Calculated properties

PBE predicts that Sr2TiPbO6 [P4/mmm] (remark: without LO-TO splitting) has a highest zone-center phonon frequency of 725 cm-1.
PET-MAD-S 1.6 (machine-learned potential) gives V2Ta3C5 [C2/m] a formation energy of -0.7 eV/atom.
PBE predicts that ordered Sc0.5Al0.5N [Pna2_1] has a volume of 12 Å³/atom.
PBE gives YP [Fm-3m] a formation energy of -1.7 eV/atom. Experiment gives it a formation enthalpy of -73.7 kcal/mol (NaCl type).
PBEsol gives ScAl3C3 [P63/mmc] (+1% uniaxial strain along [0001], other dimensions held) (remark: without LO-TO splitting) a highest zone-center phonon frequency of 787 cm-1.
r2SCAN predicts that InTaCSn [P3m1] (at p = 0.5 GPa) has a density of states within about 0.2 eV of the Fermi level of 0.412 states/eV per atom and a mean Fermi velocity of 3.859 10⁵ m/s.
PBE predicts that CdPb3STe3 [Pmm2] has a formation energy of -0.3 eV/atom.
PBEsol predicts that η2-AlCu [C2/m] (+1.6% strain applied along the [100] axis) has a lattice constant a of 12.16 Å, a lattice constant b of 4.062 Å, a lattice constant c of 6.876 Å, a density of 5.435 g/cm³, a mean distance to the nearest neighbour of 2.455 Å and a shortest distance from Cu to its first shell of neighbours of 2.398 Å. As measured, unstrained AlCu (η, C2/m) has a density of 5.31 g/cm³.
PBE gives ordered ZnS0.6Se0.4 [R3m] (-1% strain applied along the [1-100] axis) a lattice constant a of 3.905 Å, a lattice constant c of 48.36 Å, a density of 4.500 g/cm³, a mean distance to the nearest neighbour of 2.385 Å, a shortest distance from Zn to its first shell of neighbours of 2.352 Å and a longest distance from Zn to its first shell of neighbours of 2.487 Å.
MS2 gives RhAl2 [Fm-3m] a formation energy of -0.6 eV/atom.
PBE predicts that 19H-SiC [P3m1] (+2.4% biaxial strain in the (0001) plane) has a mean electron effective mass of 0.40 m_e. Experimentally, unstrained SiC (α, P63mc) has an electron mass of 0.6 m_e (averaged effective mass).
r2SCAN gives a nanosheet of WSeTe (same cell size and shape as ZrSeTe) a mean distance to the nearest neighbour of 2.711 Å, a height between the outermost atoms of 3.212 Å and a mean distance from the W site to its 6 nearest neighbours of 2.734 Å.